Computed values

formula	space group	system	functional	remark	result
SnS2 (stannic sulfide)	Fd-3m	Fe-for-Sn substitution (FeSn), 25% Fe doping	PBEsol+DMFT	-	largest screened d-shell local moment in the paramagnetic phase 2.211 μ_B; largest instantaneous d-shell moment m_inst 2.553 μ_B
NbMoSeTe3	P3m1	Sb substituting for Nb, 1 in 4	HSE06	-	total magnetic moment per cell 0.000 μ_B; largest atomic spin magnetic moment 0.000 μ_B
PdAg(11-20)	P-6m2	4.2 Å thin film	HSE06	-	work function φ 4.2 eV
In4AlSb5	I-4	Ti-for-Al substitution (TiAl), 1/4 substitution	HSE06+SOC	-	total magnetic moment per cell 1.004 μ_B
Ba2Ag4SbAs3	C222	Sn substituting for As (5-fold site), 1 in 9	HSE06	doubtful: it includes the strain energy of another functional's geometry	substitution energy E_sub 1.0 eV
AuCu5Sn4	P1	neutral H interstitial, 30-atom cell	r²SCAN+D3(BJ)-ATM	-	density of states N(E) averaged over approximately EF ± 0.4 eV 0.287 states/eV per atom
Mg4Sn3Ge3O16	P3m1	neutral Mg vacancy (site 1 of 4), 26-atom cell	PBEsol	-	total magnetic moment per cell 2 μ_B; largest atomic spin magnetic moment 0.351 μ_B
Pt2In3	P-3m1	Hf substituting for In (11-fold site), 11.1% Hf	r²SCAN	-	density of states N(E) averaged over approximately EF ± 0.4 eV 0.253 states/eV per atom
Ag4Al3	C2/m	-	OFR2	doubtful: it includes the strain energy of another functional's geometry	ΔEf -0.1 eV/atom
Mn5Ga6(001)	Immm	5.9 Å thin film	PBEsol	-	net magnetization 1.2 μB/atom
TaNi5(100)	Cmmm	9.0 Å thin film	r²SCAN	-	E_surf 2.7 J m-2
ZrS2Br2	-	neutral Zr vacancy (VZr) in a sheet, supercell size: 30 atoms	HISS	-	conduction band minimum below the vacuum level 6.6 eV